{"formula": "Bi₂SbGaTe₆", "sg": "No. 6", "case": "atomically thin sheet, 2-layer stack", "xc": "r2SCAN+rVV10+SOC", "remark": "doubtful", "ionization potential [eV]": 5.0}
{"formula": "NiBi2O6", "sg": "P42/mnm", "case": "(001) surface, 14.7 Å film", "xc": "SOGGA", "near-Fermi-level density of states (DOS, window half-width ≈ 0.2 eV) [states/eV per atom]": 0.430, "spin polarisation of the electronic states near the Fermi level [%]": -13.91, "largest on-site spin moment [Bohr magnetons]": 0.711}
{"formula": "CoUP₂", "sg": "No. 129", "case": "(100) face, 3.7 Å thin film", "xc": "PBEsol+SOC", "net magnetization [Bohr magnetons per atom]": 0.4}
{"formula": "ordered In₀.₆Al₀.₄P₀.₈As₀.₂", "sg": "No. 5", "case": "(100) face, 9.1 Å thin film", "xc": "HSE06", "theoretical electronic band gap [eV]": 1.2}
{"formula": "Mo₄NbSSe₉", "sg": "No. 8", "case": "atomically thin sheet, layer count 1", "xc": "r²SCAN", "remark": "doubtful", "workfunction [eV]": 5.6}
{"formula": "VSnPtSe6", "sg": "Cm", "case": "sheet, 2 layers", "xc": "r²SCAN", "remark": "doubtful", "EA [eV]": 5.7}
{"formula": "Ag2CdGeSTe3", "sg": "Ama2", "xc": "MS1", "theoretical electronic band gap [eV]": 0.0}
{"formula": "ilmenite-type sodium manganese trichloride", "case": "neutral Cl interstitial, supercell of 30 atoms", "xc": "HSE06", "theoretical largest gap near EF [eV]": 2.299, "theoretical energy gap between occupied and unoccupied states [eV]": 0.494, "total magnetic moment per cell [Bohr magnetons]": 29, "largest on-site spin moment [Bohr magnetons]": 4.581}